| Formula | System | Method | Remark | Gibbs free energy change on adsorption (harmonic) at 200 °C and 10 Pa [eV] | Gibbs free energy change on adsorption (harmonic) at 300 °C and 10 Pa [eV] | Gibbs free energy change on adsorption (harmonic) at 400 °C and 10 Pa [eV] |
|---|---|---|---|---|---|---|
| AlH2(EtCp) adsorbed on Al-terminated RuAl(100) | - | rev-vdW-DF2 | this method missed its lab check on binding energies | -1.14 | -0.84 | -0.55 |
| (CH3)3CNH2 on the Mo/Si-terminated (110) surface of tetragonal MoSi2 | - | optB88-vdW//rev-vdW-DF2 | the same calculation in rev-vdW-DF2 missed its lab check on binding energies | -0.10 | 0.16 | 0.42 |
| CH3CHO* on Ru(10-15) | - | optB88-vdW//rev-vdW-DF2 | the same calculation in rev-vdW-DF2 missed its lab check on binding energies | -0.39 | -0.12 | 0.15 |
| Si2H6 adsorbed on Si-terminated Mo3Si(110) | - | optB88-vdW//rev-vdW-DF2 | the same calculation in rev-vdW-DF2 missed its lab check on binding energies; an adsorbate has partly split | -0.20 | 0.08 | 0.35 |
| adsorbed CH2NH on Si-terminated C54-TiSi2(111) | - | rev-vdW-DF2 | this method missed its lab check on binding energies | -0.42 | -0.14 | 0.13 |
| Ta(N(CH3)2)5 on Al-terminated Al3Ta(110) | - | optB88-vdW//rev-vdW-DF2 | the same calculation in rev-vdW-DF2 missed its lab check on binding energies | 0.39 | 0.68 | 0.97 |
| atomic Br adsorbate on the Mo5Si3(110) surface with Si termination | - | rev-vdW-DF2 | this method missed its lab check on binding energies | -2.47 | -2.26 | -2.06 |
| AlF3 adsorbed on W(110) | - | RPBE//rev-vdW-DF2 | the same calculation in rev-vdW-DF2 missed its lab check on binding energies | -0.06 | 0.19 | 0.44 |
| (CH3)3CNH2* on Mo(111) | - | optB88-vdW//rev-vdW-DF2 | the same calculation in rev-vdW-DF2 missed its lab check on binding energies | -0.17 | 0.08 | 0.33 |
| SiH2I2 on tetragonal WSi2(112) with Si termination | - | rev-vdW-DF2 | this method missed its lab check on binding energies | 0.66 | 0.91 | 1.17 |
| N2 adsorbed on Ni/Si-terminated NiSi(010) (axes b < a < c) | - | optB88-vdW//rev-vdW-DF2 | the same calculation in rev-vdW-DF2 missed its lab check on binding energies | 0.74 | 0.95 | 1.16 |
| surface-bound CH4 on IrSi (011) in the b < a < c axis setting, Si-terminated | - | optB88-vdW//rev-vdW-DF2 | the same calculation in rev-vdW-DF2 missed its lab check on binding energies | 0.61 | 0.76 | 0.91 |
| MoO2Br on Mo/N-terminated β-Mo2N(001) | - | rev-vdW-DF2 | this method missed its lab check on binding energies | -3.94 | -3.63 | -3.33 |
| SiH3OC(CH3)(CHC(CH3)(O)) adsorbed on Rh(211) | - | rev-vdW-DF2 | this method missed its lab check on binding energies; a lower, chelated state may have been missed | -0.96 | -0.67 | -0.37 |
| ZnI2 adsorbed on Cu(111) | - | RPBE//rev-vdW-DF2 | the same calculation in rev-vdW-DF2 missed its lab check on binding energies; an adsorbate has partly split; close to its periodic image, so may depend on the cell's size; some starts fell apart, so it may be short-lived | 0.66 | 0.90 | 1.13 |
| CH2NH adsorbed on TiN(100) exposing both N and Ti atoms | - | RPBE//rev-vdW-DF2 | the same calculation in rev-vdW-DF2 missed its lab check on binding energies | 0.74 | 0.98 | 1.21 |
| cyclo[CH(SiCl3)CHCHCHCH] adsorbed on Si-terminated TiSi(210) (axes b < c < a) | - | r²SCAN+rVV10//rev-vdW-DF2 | the same calculation in rev-vdW-DF2 missed its lab check on binding energies | 0.32 | 0.59 | 0.85 |
| IrF6* on Ir(111) | - | optB88-vdW//rev-vdW-DF2 | the same calculation in rev-vdW-DF2 missed its lab check on binding energies | -1.30 | -1.06 | -0.82 |
| Co(acac)2 adsorbed on Al/Co-terminated CoAl(110) | acac: acetylacetonate | r²SCAN+rVV10//rev-vdW-DF2 | the same calculation in rev-vdW-DF2 missed its lab check on binding energies; may be bound too weakly, as this method favours another spin; the slab's lower magnetic state isn't used | -1.13 | -0.76 | -0.39 |
| SiF3I adsorbed on Ni-terminated δ-Ni2Si(100) (axes b < a < c) | - | rev-vdW-DF2 | this method missed its lab check on binding energies | 0.45 | 0.70 | 0.94 |
| CH3CCH adsorbed on Si-terminated CoSi2(111) | - | optB88-vdW//rev-vdW-DF2 | the same calculation in rev-vdW-DF2 missed its lab check on binding energies | -0.91 | -0.63 | -0.36 |
| SiCl2I2 adsorption on Si-terminated MnP-type RhSi(011), axes ordered b < a < c | - | rev-vdW-DF2 | this method missed its lab check on binding energies | 0.42 | 0.68 | 0.93 |